formula  system  theory  remark  result
interstitial H at the coincidence interface of Al-terminated θ-CuAl2(001) with TiN(001)  most favorable segregation site, 1 solute per 0.72 nm², supercell with 1:4 surface cells, rotation angle 0°, in-plane strains in TiN of 0.3% and 0.3%  r2SCAN  an idealized interface, with no sites tried inside the TiN  shortest H-Ti distance from the solute 1.88 Å; shortest H-Al distance from the solute 1.95 Å; Voronoi volume of the H solute 11.7 Å³
H at the Mo(110)/TiN(001) coincidence interface  most favorable segregation site, 1 solute per 0.84 nm², supercell with 12:10 surface cells, rotation angle 26.2°, in-plane strains in TiN of -1.9% and -4.1%  r2SCAN  an idealized interface, with no sites tried inside the TiN  shortest H-Ti distance from the solute 1.96 Å; shortest H-Mo distance from the solute 1.99 Å; Bader charge of the H solute -0.52 e; Voronoi volume of the H solute 10.7 Å³